Be2BC (R3m) | r²SCAN | heat of formation: 0.35 eV atom⁻¹
AgCrGeS4 (C2/m) | r²SCAN | heat of formation: -0.57 eV atom⁻¹
InSiP2N5 (P212121) | r²SCAN | heat of formation: -0.51 eV atom⁻¹
intermetallic LiMgGa2 (I4/mmm) | r²SCAN | net spin moment: 0.00 Bohr magnetons per atom
6R-plumbous iodide | r2SCAN+rVV10 | conduction-band density of states effective mass: 0.536 m_e | m*_e along the lightest axis: 0.281 m_e | heaviest principal electron mass: 2.456 m_e | energy of the next band above the CBM at the same k-point, relative to the CBM: 0.95 eV | hole DOS mass: 1.13 m_e | m_h* along the lightest direction: 0.752 m_e
strontium ytterbium lead hydride (SrYbPbH2) (I4mm) | r²SCAN (remark: the magnetic order is undecided) | net spin moment: 0.06 Bohr magnetons per atom
lithium lanthanum fluoride (LiLaF4) (I-4) | r²SCAN | V/N: 14.3 Å^3/atom
In2GaSbSe3 (P3m1) | r2SCAN+rVV10 | crystallographic density D_x: 5.39 g/cm3 | ΔE vs. competing phases: 37 meV per atom | cohesive energy: 3.28 eV atom⁻¹
Li2MgHfS4 (I-4) | HSE06 | calculated minimum direct band gap: 4.80 eV
CsBrCl2 (Pnma) | r2SCAN+rVV10 | net spin moment: 0.00 Bohr magnetons per atom
SrPd2Ga2 (I4/mmm) | r²SCAN | flat-surface solar absorptance: 29 % | localized surface plasmon resonance quality factor −ε_1/ε_2 at 633 nm: 1.10 | reflectance at 633 nm: 71 % | luminous transmittance in daylight (10 nm film): 46 % | reflectance contrast between polarisations at 633 nm: 12 points
RbRhP (P4/nmm) | vdW-DF3-opt2 | heat of formation: -0.62 eV atom⁻¹
paraelectric strontium bismuth tantalum oxide (I4/mmm) | r²SCAN | conduction-band density of states effective mass: 1.09 m_e | m*_e along the lightest axis: 0.34 m_e | heaviest principal electron mass: 7.58 m_e | energy of the next band above the CBM at the same k-point, relative to the CBM: 0.02 eV | hole DOS mass: 5.47 m_e | m_h* along the lightest direction: 2.98 m_e
lithium carbide (LiC8) (R3m) | r2SCAN+rVV10, for the best-conducting or the mean polarisation | first plasmon energy E_p (best-conducting or mean polarisation): 2.41 eV
SnCl3F (C2221) | r2SCAN+rVV10 | net spin moment: 0.00 Bohr magnetons per atom
RbNaBe2F6 (P1) | r2SCAN+rVV10 | V/N: 13.7 Å^3/atom